Simulation summary

NbMo2TcGa3Al17 [P312] was studied in r2SCAN, where its formation energy equals -0.25 eV per atom. Within r2SCAN, BiLuCl$_{6}$ [R3] is found to have a formation energy of -1.86 eV per atom. ZrCu$_{3}$TeI$_{5}$ [P3$_{1}$] was studied in r2SCAN+rVV10, where its formation energy equals -0.54 eV per atom. FeLiF$_{4}$ [P2$_{1}$/c] was studied in r2SCAN+U, where its formation energy equals -2.82 eV per atom. K2CuAsS4 [Fddd] was studied in r2SCAN, where its formation energy equals -0.69 eV per atom. PdBe$_{2}$Se$_{2}$S [P$\bar{4}$m2] was studied in r2SCAN, where its formation energy equals -0.81 eV per atom. ScAsS [P4/nmm] was studied in r2SCAN, where its formation energy equals -1.41 eV per atom. Within HSE06, Nb$_{3}$ZrO$_{6}$ [R$\bar{3}$] is found to have a formation energy of -2.78 eV per atom. Within r2SCAN, Ni$_{3}$Pa [P6$_{3}$/mmc] is found to have a formation energy of -0.37 eV per atom. BiZnCsAs [I4/mmm] was studied in r2SCAN+rVV10, where its formation energy equals -0.37 eV per atom. NbZrMnK$_{5}$O$_{5}$F$_{6}$ [P$\bar{4}$2$_{1}$m] was studied in r2SCAN+U+rVV10, where its formation energy equals -3.06 eV per atom. CrFeF$_{6}$ [P312] was studied in r2SCAN+U, where its formation energy equals -2.82 eV per atom.